Simulation summary

rhombohedral RbLaO₂(0001) on cubic BAs(110) / r2SCAN+rVV10 with HSE06 band edges / valence band lineup (RbLaO₂ measured from BAs): -0.00401 eV / conduction band lineup (RbLaO₂ measured from BAs): 2.99 eV
Ni₂PdSi (Cmcm) / r2SCAN / rigidity modulus: 67 GPa / elastic modulus: 182 GPa
tetragonal AgAlS₂(110) on cubic Si(100), lattice match 4 / r2SCAN+rVV10 with HSE06 band edges / valence band lineup (AgAlS₂ measured from Si): -1.22 eV / conduction band lineup (AgAlS₂ measured from Si): 0.858 eV
film of B2 ErMg(110) on orthorhombic GeS(001) / r2SCAN+rVV10 with HSE06 band edges (remark: this method failed a lab check: a barrier's change between two metals on one substrate; 4f levels left out) / barrier height ΦBn: 1.31 eV / barrier height ΦBp: 0.376 eV
vertical PtS₂/HfNI heterostructure of monolayers / HSE06 with r2SCAN's spin-orbit shift / computed energy gap of HfNI: 1.37 eV / computed energy gap of PtS₂: 2.62 eV
AlB2-type YSi₂(112̄0) covered by bcc Ta(111) / r2SCAN+rVV10 / ideal work of separation: 3.30 J/m^2 / shortest interatomic distance across the interface: 2.64 angstrom / contact potential across the interface: 0.117 eV
monolayer PdSe2 on Al(110) / r2SCAN+rVV10 (remark: the sheet didn't stay whole) / unrelaxed separation energy per unit area: 1.85 J/m^2 / interlayer distance: 2.02 angstrom / contact work function: 4.14 eV / change in E_vac after adding the 2D layer: 0.866 eV
W(110)/Ta-terminated Ta₂N(0001) interface / r2SCAN+rVV10 / ideal work of separation: 6.84 J/m^2 / work of adhesion (capped at twice the metal surface energy): 6.84 J/m^2 / contact angle θ: 41.6 ° / interfacial distance: 2.27 angstrom
P-3m1 BaMg2Sb2(0001) on Fm-3m SrF2(111) / r2SCAN+rVV10 with HSE06 band edges / valence band lineup (BaMg₂Sb₂ measured from SrF₂): 5.92 eV / conduction band lineup (BaMg₂Sb₂ measured from SrF₂): -1.99 eV
orthorhombic Ca₂Ge(011) covered by tetragonal Cu₂HgGeS₄(110) / r2SCAN+rVV10 / ideal work of separation: 2.02 J/m^2 / shortest interatomic distance across the interface: 2.34 angstrom / interface dipole: 2.85 eV
TiO₂(110) (P4₂/mnm) covered by cubic InP(110) / r2SCAN+rVV10 / ideal work of separation: 0.452 J/m^2 / shortest interatomic distance across the interface: 1.61 angstrom / interface dipole: -0.878 eV
rock-salt TbN(100) covered by fcc Pt(100) / r2SCAN+rVV10 / shortest interatomic distance across the interface: 2.15 angstrom / interface dipole: 2.44 eV